DFT results

According to DFT-PBE, ordered Sc₀.₇₅In₀.₂₅N (space group Pmmm) (strained +1.5% in shear between [100] and [010]) has a mean distance to the nearest neighbour of 2.261 Å, a shortest distance from Sc to its first shell of neighbours of 2.229 Å and a longest distance from Sc to its first shell of neighbours of 2.291 Å.
At the DFT-PBE level, Li₂Zn₂PAs (space group R3m) (+3.6% (0001) biaxial strain, out-of-plane dimension fixed) shows a mean distance to the nearest neighbour of 2.544 Å, a shortest distance from Zn to its first shell of neighbours of 2.484 Å and a longest distance from Zn to its first shell of neighbours of 3.018 Å.